Ga on Si's site next to interstitial H in α-quartz SiO2 [P3221] (charge +1, spin 1/2, about C1 symmetry, nucleus: O with 1 Si at 1.60 Å and 1 Ga at 1.74 Å, 3.01 Å from the atom with the most spin) was studied in r2SCAN on HSE06 geometries (remark: HSE06, which gave the structure, may spread the hole too far), where its CQ(¹⁷O) equals -5.15 MHz and its spin density integrated over the atom's Voronoi cell equals 0.086 electrons. Cr on Hf's site in monoclinic HfO2 [P21/c] (charge 0, spin 1, about C1 symmetry, nucleus: O with 1 Cr at 1.80 Å and 2 Hf at 2.14 to 2.18 Å, 1.8 Å from the atom with the most spin) was studied in r2SCAN on HSE06 geometries, where its CQ(¹⁷O) equals -2.88 MHz and its spin density integrated over the atom's Voronoi cell equals -0.034 electrons.